formula	space group	functional	reciprocal screening length [Å⁻¹]
AgZn2GaS4	I-42m	a fit to the RPA's screening (on r2SCAN's bands)	1.27
V3LaO9	C222_1	a fit to the RPA's screening (on r2SCAN's bands)	1.27
LaAgZnAs2	P2/m	a fit to the RPA's screening (on r2SCAN's bands)	1.27
Cd2HgSe2S	Cmc2_1	a fit to the RPA's screening (on r2SCAN's bands)	1.18
tricadmium silicate	P-43m	a fit to the RPA's screening (on r2SCAN's bands)	1.40
InNaK2Sb2	Cmce	a fit to the RPA's screening (on r2SCAN's bands)	1.06
InAgI4	I-4	a fit to the RPA's screening (on r2SCAN's bands)	1.15
Cd2MgTe3	Cc	a fit to the RPA's screening (on r2SCAN's bands)	1.12
wurtzite boron phosphide	P6_3mc	a fit to the RPA's screening (on r2SCAN's bands)	1.41
yttrium scandate	Pnma	a fit to the RPA's screening (on r2SCAN's bands)	1.45
MgSiAsP	I2_12_12_1	a fit to the RPA's screening (on r2SCAN's bands)	1.18
beta-boron oxide	Cmc2_1	a fit to the RPA's screening (on r2SCAN's bands)	1.57